First-principles data

Cu13Mg6Co3RhSb3O26 [C2]
functional: r2SCAN+U
shear modulus of elasticity: 59 GPa
modulus of elasticity in tension: 156 GPa

Ca3Hg3Sb4 [No. 8]
functional: r2SCAN
E_f: -0.61 eV/atom

CuPtF6 [No. 2], temperature: 300
functional: HSE06
remark: without scattering by spins
phonon thermal conductivity in the direction of highest conductivity at 300 K from HSE06 Boltzmann transport calculations: 3.76 W m⁻¹ K⁻¹
HSE06-BTE average κ_lat at 300 K with no isotope scattering: 2.95 W m⁻¹ K⁻¹
aa component of the lattice thermal conductivity tensor at 300 K (phonon Boltzmann equation, DFT-HSE06): 2.89 W m⁻¹ K⁻¹
lattice contribution to the thermal conductivity along b at 300 K (Boltzmann transport, HSE06 hybrid functional): 2.71 W m⁻¹ K⁻¹
κL along c at 300 K (HSE06, phonon BTE): 3.73 W m⁻¹ K⁻¹

Pr2NiSn4 [Pnma]
functional: r2SCAN
width of the energy window where the principal components of Re ε differ in sign: 0.00 eV
chroma: 2
CIE L*: 78
a* (CIE 1976 L*a*b*): 0.00
CIELAB b*: 2
minimum plasma frequency over polarization directions: 2.35 eV

clinopyroxene ZnSiO3 [C2/c]
functional: r2SCAN
static dielectric constant κ: 8.2

Al2SbTe [No. 123], spin-orbit: if heavy
functional: the Boltzmann equation for a metal (r2SCAN, scaled by Ziman's formula, with PBEsol's spin-orbit correction)
electrical resistivity due to phonon scattering at 77 K in the Ziman approximation, using r2SCAN with any correction for spin-orbit interaction: 2.13 uOhm cm

Ni3GaTeSe [No. 186]
functional: r2SCAN
remark: the magnetic order is undecided
total magnetic moment per atom: 0.00 μB/atom

(001) CsAu4 surface [No. 69], alternative termination
functional: r2SCAN+rVV10
surface formation energy: 0.41 J/m^2

Au3InO6 [No. 166], temperature: 300
functional: derived from AMSET without the carriers' screening of phonons (r2SCAN's bands fitted to HSE06's, with spin-orbit coupling), and from the phonons' Boltzmann equation (r2SCAN+rVV10)
ZT_max (n-type, T = 900 K, κph scaled from 300 K): 0.11

terbium orthoferrite (TbFeO3) [No. 161]
functional: HSE06, on the structure from r2SCAN+U, of the electrons alone, at long wavelengths
birefringence: 0.074
refractive index (RI): 2.220

Ra2HfO4 [No. 55]
functional: G₀W₀@r2SCAN
hole complexity factor (G0W0): 1.8
G0W0 hole effective mass along the lightest direction: 1.24 mₑ
maximum directional hole effective mass (G₀W₀): 2.18 mₑ
assured Fermi surface complexity factor for holes from G0W0: 1.8
assured hole DOS mass mdh from single-shot GW: 2.41 mₑ

Y6FeSb2 [P-62m]
functional: r2SCAN
E_f: -0.64 eV/atom